interstitial O at the asymmetric 104° grain boundary (2 -3 5)/(-1 0 -1) in MnP-type NiSi, site ranked 1 of 156 from the most stable by a learned potential, 0.79 solute atoms per nm²
functional: DFT (r2SCAN)
remark: may depend on the cell's size
shortest O-Si contact: 1.73 Å
oxygen solute charge by Bader partitioning: -1.78 e
volume of the Voronoi polyhedron around the O solute: 11.8 Å3

ruthenium monosilicide in Pm$\bar{3}$m, O at a vacancy trap on the Ru sublattice, O adjacent to 2 Si and 1 Ru
functional: DFT (r2SCAN)
nearest O–Si separation: 1.76 Å
nearest O–Ru separation: 2.14 Å
O offset from the closest perfect-lattice Ru position (a vacancy): 1.12 Å